{"compound": "IrCu", "space_group": "R-3m", "system": "(11-20) surface, 4.0 Å film", "method": "r²SCAN", "vacuum work function [eV]": 4.42}
{"compound": "gallium monosulfide", "space_group": "P6₃mc, No. 186", "system": "atomically thin sheet, 1-layer slab", "method": "PBE+D3(BJ)", "cleaving energy [J/m^2]": 0.28}
{"compound": "FeNi₃I₄Br₄", "system": "atomically thin sheet", "method": "GGA-PBEsol", "mean nearest-neighbour (NN) spacing [Å]": 2.589, "thickness d from the bottommost to the topmost atom [Å]": 2.929, "unit cell dimension a [Å]": 7.555, "average bond length from Ni to its 6 closest atoms [Å]": 2.611, "average bond length from Fe to its 6 closest atoms [Å]": 2.659}
{"compound": "PbCd₅S₅Te", "space_group": "Cm, No. 8", "method": "HSE06@PBE", "calculated energy gap [eV]": 1.98}
{"compound": "GeSnO₄", "space_group": "Pmmm, No. 47", "method": "GGA-PBEsol", "mean atomic volume [A^3/atom]": 10.9}
{"compound": "MnPtNi₆", "space_group": "P4/mmm, No. 123", "method": "GGA-PBE", "unit cell dimension a [Å]": 3.610, "lattice parameter c [Å]": 7.248, "ρ [g/cm^3]": 10.59, "mean nearest-neighbour (NN) spacing [Å]": 2.532, "average bond length from Pt to its 12 closest atoms [Å]": 2.578}
{"compound": "Pd", "space_group": "Fm-3m", "system": "(001) surface, 3.9 Å film", "measured": "Pd (fcc, Fm-3m): mean surface energy 2.1 J/m²", "method": "EAM (force field)", "E_surf [J/m^2]": 1.36}
{"compound": "α-cristobalite silicon dioxide", "space_group": "P4₁2₁2, No. 92", "system": "(001) facet, film thickness 15.8 Å", "measured": "SiO2 (amorphous): mean surface energy 0.259 J/m² (296 K, heat of solution)", "method": "PBE+D3(BJ)", "remark": "doubtful: it includes the strain energy of another functional's geometry", "E_surf [J/m^2]": 2.09}